Calculated properties

crystal, system, method, remark, "ΔE_seg (bulk Cu substitutional reference, negative = exothermic segregation) [eV]"
Mn-doped Σ3 (111)[1-10] symmetric tilt grain boundary of fcc Cu, "substituting for Cu 2.1 Å from the boundary plane, one solute atom per 0.66 nm²", DFT-r2SCAN, this method missed its lab check, 0.02